DFT results

r2SCAN gives Ca2RuIn in No. 12 a computed band gap of 0.00 eV. r2SCAN predicts that BaCo4N2 in No. 141 has a computed band gap of 0.00 eV.